Calculated properties

| Formula | Space group | Case | Theory | Remark | Result |
|---|---|---|---|---|---|
| Co3MoW2 | Pmm2, no. 25 | neutral Mo-on-W antisite (Mo_W) (next to 9 Co, 1 Mo and 2 W), 36-atom supercell, referenced to the pure elements | PET-OMat-S (machine-learned potential) | - | formation energy 0.0 eV |
| InMoNb14 | P4/mmm, no. 123 | - | r²SCAN | - | lattice constant a 6.611 Å; lattice constant c 6.612 Å |
| ordered Zn0.125Cd0.875S | Cm, no. 8 | - | PBEsol | - | hole mass (harmonic mean over directions) 0.325 m_e; energy of mixing from ZnS and CdS in the P63mc structure 9.700 meV/atom |
| HfZr3Nb | - | (010) film, about 14 Å thick (on the ordered crystal's own axes), with Sc for the outermost Zr | MS-B86bl | - | work function 3.5 eV |
| Au3PdMn2 | Cmmm, no. 65 | neutral Au-on-Pd antisite (Au_Pd), 36-atom supercell, referenced to the pure elements | r2SCAN+rVV10 | doubtful: it includes the strain energy of another functional's geometry | formation energy 0.5 eV |
| ordered LiCu3Zr0.5Ti0.5Te4 | F-43m, no. 216 | - | MS-B86bl | - | median energy of the optical transitions 3.683 eV |
| TaZrHfS6 | P312, no. 149 | 2D sheet, 1 monolayer | TM | - | density of states within about 0.2 eV of the Fermi level 0.428 states/eV per atom |
| ScY4S4 | I4/m, no. 87 | - | PET-MAD-S 1.6 (machine-learned potential) | - | bulk modulus 77 GPa |